1. Sn₂Ga₃RhY₃, thin (10-10)-oriented layer, about 12 Å thick (on the ordered crystal's own axes), with Si for the outermost Sn: HSE electron work function 3.15 eV
2. GaInTe, thin (11-20)-oriented layer, about 8 Å thick, with Sc for the outermost In: HSE12 (remark: doubtful) electron work function 4.77 eV
3. RuZr₄ [I4/m], (101) face, 12.1 Å film: HSEsol electron work function 3.19 eV
4. Pd2AgSn2 [P-3m1], (10-10) surface, 7.8 Å film: GGA-PBEsol electron work function 4.48 eV
5. GaCoZr₂ [P2₁/m], (100) face, 10.2 Å film: GGA-PBEsol electron work function 3.75 eV
6. Ag₃Mg₄Ge [R-3m], (11-20) face, 9.3 Å film: HSE electron work function 4.02 eV
7. AlFe₂ [P-3m1], (0001) face, 5.1 Å film: HSE electron work function 4.26 eV
8. In₅Ag, thin (010)-oriented layer, about 13 Å thick, with Pb for the outermost In: WC electron work function 3.74 eV